DFT results

1. hexagonal lanthanum oxide [P3̄m1, #164], substitutional zirconium impurity at the lanthanum site complexed with an oxygen self-interstitial, charge 0, spin 1/2, about Cs symmetry, nucleus: La with 7 O at 2.33 to 2.91 Å, 5.29 Å from the atom with the most spin: r²SCAN on HSE06 geometries (remark: this charge is never the stable one; the isotropic part lacks core polarization) isotropic part of the ¹³⁹La hyperfine tensor -5.99 MHz, anisotropic HF constant b of ¹³⁹La (defined by A∥ = a + 2b) 0.44 MHz